Computed values

crystal & space group & functional & result \\
\hline
LiLa(CN$_2$)$_2$ & C2/c & HSE06 & calculated energy gap 3.66 eV \\
9R-BaGeO3 & R-3m & r2SCAN & enthalpy of formation -2.41 eV/atom \\